DFT results

| Crystal | Symmetry | Case | Functional | Result |
|---|---|---|---|---|
| monoclinic TiHf2O6(31-1) surface | P21/c | - | r2SCAN+rVV10 | VBM depth below vacuum 6.97 eV |
| orthorhombic Ti5Si4 | Pnma | ytterbium dissolved at low concentration | r2SCAN | enthalpy of solution of Yb -0.23 eV; solution enthalpy ΔH_sol of Yb at the solid solubility limit 0.56 eV; misfit volume of Yb 10.3 Å³ |
| wurtzite AlAs(11-20) surface | - | - | r2SCAN+rVV10 | surface formation energy 0.90 J/m2 |
| rhombohedral Al3Pd4Mn(01-15) surface | R-3m | - | r2SCAN | surface formation energy 1.52 J/m2 |
| KNF5 | P-1 | (111) surface | r2SCAN | surface formation energy 0.17 J/m2 |
| monoclinic RuLaSi2 | P21/m | - | r2SCAN | shear modulus 62 GPa; Young's modulus 159 GPa |
| tetragonal In2Ba4Te2Se5 | P4/mbm | - | G0W0 with spin-orbit coupling | theoretical bandgap energy 3.00 eV |
| cubic double perovskite NbCrSr2O6 | - | - | r2SCAN | heat of formation -3.09 eV atom⁻¹ |
| tetragonal Nb3Ge(130) surface | P42/n | - | r2SCAN | E_vac − EF 3.92 eV |
| hexagonal Ga2NiZr6(10-11) surface | P-62m | - | r2SCAN | surface formation energy 1.89 J/m2 |
| trigonal Ti10GeSb6 | P-31m | - | r2SCAN | volume per atom 18.3 Å3/atom |
| monoclinic W2VAlO8 | P2/c | - | r2SCANh | heat of formation -2.55 eV atom⁻¹ |
| PbCuF4 | I4/mcm | - | PBEsol | total magnetic moment per atom 0.00 μB per atom |
| ZrIn31Sn16S16 | P2 | - | r2SCAN+rVV10 | volume per atom 30.4 Å3/atom |
| monoclinic GaInAu2 | P21/m | neutral vacant Ga site, Ga-rich | r2SCAN+rVV10 | defect formation enthalpy ΔHf 0.85 eV |
| monoclinic W8Sn7PdO32(11-1) surface | C2 | - | r2SCAN | surface formation energy 0.39 J/m2 |